{"compound": "GeSSe", "space_group": "P3m1", "method": "r2SCAN+D3(BJ)", "density [g/cm³]": 4.776, "mean distance to the nearest neighbour [Å]": 2.474, "lattice constant a [Å]": 3.501, "lattice constant c [Å]": 18.05, "mean distance from the Ge site to its 6 nearest neighbours [Å]": 2.479, "measured": "GeSSe (α): density = 4 g/cm³"}
{"compound": "CdGaAsTe", "space_group": "R3m, No. 160", "method": "r2SCAN meta-GGA", "density [g/cm³]": 5.621, "mean distance to the nearest neighbour [Å]": 2.591, "lattice constant a [Å]": 4.241, "lattice constant c [Å]": 21.89, "mean distance from the Te site to its 4 nearest neighbours [Å]": 2.753}
{"compound": "HfPd3Zn2 intermetallic", "space_group": "P4/mmm, No. 123", "method": "r2SCAN meta-GGA", "density [g/cm³]": 11.20, "mean distance to the nearest neighbour [Å]": 2.704, "mean distance from Hf to its 12 nearest neighbours [Å]": 2.891}
{"compound": "Ga4AlAs2P3", "space_group": "Imm2", "method": "r2SCAN meta-GGA", "density [g/cm³]": 4.287, "mean distance to the nearest neighbour [Å]": 2.380, "lattice constant a [Å]": 3.918, "lattice constant b [Å]": 19.59, "lattice constant c [Å]": 5.538, "mean distance from the P site to its 4 nearest neighbours [Å]": 2.372}
{"compound": "Gd3CoSn intermetallic", "space_group": "Pm-3m, No. 221", "method": "GGA-PBEsol", "density [g/cm³]": 8.357, "mean distance to the nearest neighbour [Å]": 2.736, "lattice constant a [Å]": 5.053, "mean distance from the Gd site to its 2 nearest neighbours [Å]": 2.527}
{"compound": "Cs2SeSO5", "space_group": "P1, No. 1", "method": "GGA-PBEsol", "density [g/cm³]": 3.549, "mean distance to the nearest neighbour [Å]": 1.923, "lattice constant b [Å]": 5.706, "lattice constant c [Å]": 7.713, "mean distance from Se to its 2 nearest neighbours [Å]": 1.670, "mean distance from S to its 2 nearest neighbours [Å]": 1.497}
{"compound": "Ti3TaIn2 intermetallic", "space_group": "P-3m1, No. 164", "method": "r2SCAN meta-GGA", "density [g/cm³]": 8.400, "mean distance to the nearest neighbour [Å]": 2.817, "lattice constant a [Å]": 4.677, "lattice constant c [Å]": 5.783, "mean distance from the In site to its 11 nearest neighbours [Å]": 2.970}
{"compound": "Rb3Sc2AlSb3H3", "space_group": "R3, No. 146", "method": "HSE06 hybrid DFT", "density [g/cm³]": 3.401, "mean distance to the nearest neighbour [Å]": 2.298, "lattice constant a [Å]": 8.065, "lattice constant c [Å]": 19.28, "mean distance from Sc to its nearest neighbour [Å]": 1.889, "mean distance from Al to its nearest neighbour [Å]": 1.651}
{"compound": "cesium calcium cadmium antimonide (Cs2CaCdSb2)", "space_group": "P-4m2, No. 115", "method": "r2SCAN meta-GGA", "density [g/cm³]": 4.607, "mean distance to the nearest neighbour [Å]": 3.369, "lattice constant a [Å]": 5.137, "lattice constant c [Å]": 9.039, "mean distance from the Sb site to its 4 nearest neighbours [Å]": 3.086}
{"compound": "calcium gold phosphide (Ca2AuP)", "space_group": "R3m, No. 160", "method": "r2SCAN meta-GGA", "density [g/cm³]": 4.741, "mean distance to the nearest neighbour [Å]": 2.913, "lattice constant a [Å]": 4.211, "lattice constant c [Å]": 21.08, "mean distance from the Ca site to its 6 nearest neighbours [Å]": 3.010}
{"compound": "PTeSe", "space_group": "C2/m, No. 12", "method": "r2SCAN meta-GGA", "density [g/cm³]": 5.002, "mean distance to the nearest neighbour [Å]": 2.422, "lattice constant a [Å]": 13.69, "lattice constant b [Å]": 3.862, "lattice constant c [Å]": 6.498, "β of the conventional cell [°]": 113.4}
{"compound": "PdCl3F", "space_group": "Cm, No. 8", "method": "r2SCAN meta-GGA", "density [g/cm³]": 3.788, "mean distance to the nearest neighbour [Å]": 2.171, "lattice constant a [Å]": 9.856, "lattice constant b [Å]": 7.825, "lattice constant c [Å]": 7.188, "β of the conventional cell [°]": 132.9}
{"compound": "ordered Zr0.25Ti0.75Si", "space_group": "Cm, No. 8", "method": "r2SCAN meta-GGA", "density [g/cm³]": 4.633, "mean distance to the nearest neighbour [Å]": 2.493, "lattice constant a [Å]": 7.182, "lattice constant b [Å]": 7.281, "lattice constant c [Å]": 5.088, "β of the conventional cell [°]": 110.7}
{"compound": "MgAl2HfN4", "space_group": "P2/m", "method": "r2SCAN meta-GGA", "density [g/cm³]": 6.721, "mean distance to the nearest neighbour [Å]": 2.074, "lattice constant a [Å]": 5.168, "lattice constant b [Å]": 3.042, "lattice constant c [Å]": 5.184, "β of the conventional cell [°]": 108.5}
{"compound": "Cs2PbClI3Br2", "space_group": "Fmm2, No. 42", "method": "r2SCAN meta-GGA", "density [g/cm³]": 4.600, "mean distance to the nearest neighbour [Å]": 3.060, "lattice constant a [Å]": 11.23, "lattice constant b [Å]": 11.64, "lattice constant c [Å]": 11.58, "mean distance from Br to its nearest neighbour [Å]": 2.765}
{"compound": "RhPtZnCd intermetallic", "space_group": "Pmmm, No. 47", "method": "r2SCAN meta-GGA", "density [g/cm³]": 12.95, "mean distance to the nearest neighbour [Å]": 2.705, "lattice constant a [Å]": 3.274, "lattice constant b [Å]": 4.308, "lattice constant c [Å]": 4.326, "mean distance from the Cd site to its 12 nearest neighbours [Å]": 2.824}